Calculated properties

## GdK$_3$O$_8$P$_2$ (P2$_1$/m)
r²SCAN results
occupation n_3p per P atom: 1.1
centroid of the occupied P 3p PDOS (E$_{VBM}$ = 0): -4.76 eV
occupation n_2p per O atom: 5.1
centroid of the occupied O 2p PDOS (E$_{VBM}$ = 0): -2.41 eV

## B$_4$Fe$_4$La (P4$_2$/n)
r²SCAN results
magnetic moment per atom: 0.0 μ_B/atom

## CeNiSe$_3$Tl (P2$_1$/m)
r²SCAN+rVV10 results
occupation n_6s per Tl atom: 1.9
mean energy of the filled thallium 6s states measured from the Fermi level: -4.77 eV
occupation n_6p per Tl atom: 0.9
occupation n_5d per Ce atom: 2.0
occupation n_4f per Ce atom: 1.1
mean energy of the filled cerium 4f states measured from the Fermi level: -0.62 eV

## scheelite-type strontium molybdate(VI)
r²SCAN results
modulus of the molybdenum nuclear quadrupole coupling e²Qq/h: 2.70 MHz
max. NQR freq. (Mo): 0.811 MHz
V$_{zz}$ at the O nucleus: 2.48 ×10²¹ V/m²
EFG asymmetry parameter η at the O site: 0.41
modulus of the oxygen nuclear quadrupole coupling e²Qq/h: 1.54 MHz
max. NQR freq. (O): 0.447 MHz

## BCoHO$_9$P$_2$Pb (P$\bar{1}$)
r²SCAN+U results
V$_{zz}$ at the Pb nucleus: -7.83 ×10²¹ V/m²
EFG asymmetry parameter η at the Pb site: 0.90
V$_{zz}$ at the Co nucleus: 9.20 ×10²¹ V/m²
EFG asymmetry parameter η at the Co site: 0.31
modulus of the cobalt nuclear quadrupole coupling e²Qq/h: 93.4 MHz
max. NQR freq. (Co): 19.8 MHz

## C$_6$H$_8$F$_5$NS (P$\bar{1}$)
r²SCAN+rVV10 results
hull distance: 294 meV atom⁻¹
E$_{coh}$: 4.32 eV atom⁻¹
ρ: 1.80 g cm⁻³

## Cr$_2$MnO$_8$Pb (C2/m)
r²SCAN+U results
conduction-band effective mass at 3° from the c axis: 1.8 mₑ
electron effective mass m$_e$* along the b direction: 1.8 mₑ
CB effective mass m$_e$* at 3° from the a* direction: 2.4 mₑ

## Cl$_4$OTaTl (C2)
r²SCAN+rVV10 results
CBM effective mass: 1.00 mₑ